First-principles data

Calculations on Nb at the Σ5 (210)[001] symmetric tilt grain boundary in fcc Ir (substituting for Ir 1.8 Å from the boundary plane, one solute atom per 0.83 nm²) with r2SCAN (remark: this method missed its lab check) yield an E_seg relative to a substitutional site in bulk Ir (negative if bound) of -0.12 eV.